Calculated properties

Crystal, Space group, Case, Functional, Result
hexagonal Nb₂NiAl₃, P6₃/mmc, ε_biax = +1.2% in the (101̄0) plane, MACE-MPA-0 (machine-learned potential), energy difference ΔE with respect to the unstrained lattice 4.278 meV per atom; average in-plane stress (tensile positive) 3.680 GPa
tetragonal Mg₄Ir₄Ga₂SiGe, I4mm, -, PET-OMat-S (machine-learned potential), bulk modulus K 108 GPa
rhombohedral YScIn₂N₄, R3m, -, DFT-PBEsol, calculated min. direct gap 1.228 eV
orthorhombic In₅GaN₃Sb₃, Pmm2, -, DFT-HSE06, calculated energy gap 0.00 eV